Computed values

| Crystal | Space group | Case | Theory | Remark | Result |
|---|---|---|---|---|---|
| (001) TB in monoclinic HfO2 | - | - | PBEsol | from thin grains and few k-points, so it can be tenths of an eV off; may depend on the cell's size | calculated band gap Eg 4.22 eV |
| Al0.67Sc0.33N:Zn (layered hexagonal, planarity enforced, Zn = 18.8% of cations, compensating V_N = 6.25% of N sites) | - | fully relaxed, single Al23Sc16Zn9N45 SQS | r²SCAN+rVV10 | - | volume per cation site 22.54 Å^3; ratio of lattice constants c/a 1.235 |
| zinc-blende GaAs | F-43m | interstitial Pt | r2SCAN | the spin is unsure; a lower state may be missing | number of unpaired electrons in the +1 charge state 1; number of unpaired electrons in the 0 charge state 0.0; μ_Pt in the PAW sphere at defect charge state q = +1 0.16 μB |
| the reaction Ta(CH3)2Cl2* → Ta(CH3)Cl2* + CH3* on Si-terminated TaSi2(10-12) | - | - | harmonic transition-state theory on r²SCAN+rVV10//rev-vdW-DF2 | the same calculation in rev-vdW-DF2 missed its lab check on barriers; the surface itself rearranges; the saddle has no imaginary mode on a rigid slab; the saddle is mainly another motion than the bond's breaking | log10 of the forward rate constant in s⁻¹ at 200 °C 8.8; log10 of the forward rate constant in s⁻¹ at 300 °C 9.5; log10 of the forward rate constant in s⁻¹ at 400 °C 10.0; log10(k_rev/s⁻¹) at 300 °C, per site at unit coverages -3.2 |
| NiCl2 (10-14) surface | - | reaction Ni* + 2 Cl* + 2 N2H4(g) → Ni vacancy + NiCl2(N2H4)2(g) at a top Ni atom (originally bonded to 5 Cl), cell area 1.44 nm² | ωB97M-V//r²SCAN+rVV10 | not checked against measurements; another spin state is close in energy | overall reaction energy, normalized per atom removed 0.94 eV |
| 4H-SiC | P63mc | interstitial H, 4H polytype, charge +1 | r2SCAN | such values missed their lab check | C 1s initial-state CLS (binding-energy scale, perfect-crystal reference) of one atom at a distance of 3.3 Å from the defect centre 0.48 eV |
| gaseous GaMeCl | - | name: chloro(methyl)gallium | CCSD(T)//ωB97X-D3(BJ) | not checked against measurements | vertical ionisation energy (VIE) 8.09 eV; adiabatic ionization potential 6.99 eV; vertical electron affinity 1.46 eV; EA_adiab 1.93 eV; E(neutral) − E(anion) at the anion's equilibrium geometry 2.33 eV |
| EtCpH adsorbed on Ni/Si-terminated NiSi(010) (axes b < a < c) | - | EtCpH: 1-ethylcyclopentadiene | rev-vdW-DF2 | - | zero-point energy change on adsorption (ΔZPE) 0.04 eV; sum of net atomic Bader charges over the adsorbate -1.24 e; work-function difference between the surface with and without the adsorbate, one adsorbate per 1.16 nm² -0.76 eV; harmonic ν_max of the adsorbate 3053 cm^-1 |
| post-reaction complex of the ligand exchange TaI5 + Al(CH3)3 → Ta(CH3)I4 + Al(CH3)2I in the gas phase | - | S = 0 | ωB97X-D3(BJ) | - | S_rel (298 K, 1 bar, separated reactants as zero) -184.3 J/(mol K); internuclear distance R(I–Al) of the additional bond between the two reactant fragments 2.64 Å; Mayer bond order for the additional inter-reactant I-Al bond 0.59; Hirshfeld fragment charge (first reactant) 0.15 e |
| amorphous indium gallium zinc oxide with an atomic ratio of In:Ga:Zn = 5:1:6 | - | O atom (bonded to 2 In and 2 Zn; 3.37 Å from the defect) at an O vacancy (charge 0; the missing O was bonded to 1 In and 3 Zn; nearest metals In at 1.5 Å, Zn at 1.8 Å, Zn at 1.9 Å, Zn at 2.6 Å and Zn at 3.0 Å) | LAK on r²SCAN geometries | such values missed their lab check; a learned potential made the glass | oxygen-17 quadrupolar coupling C_Q 2.51 MHz |
| gas-phase dissociative electron attachment e⁻ + C6H6 → Ph⁻ + H | - | parent molecule: benzene | CCSD(T)//ωB97X-D3(BJ) | not checked against measurements | thermochemical threshold Eth(0 K) 3.68 eV |
| boron nitride (BN) | F-43m, cubic | under [100] uniaxial tensile stress | r2SCAN | - | volume strain εV in tension at ε = 15% 12.0 %; volume strain εV in tension at ε = 17.5% 14.4 %; volume strain εV in tension at ε = 20% 17.0 %; volume strain εV in tension at ε = 22.5% 19.7 %; volume strain εV in tension at ε = 25% 22.7 % |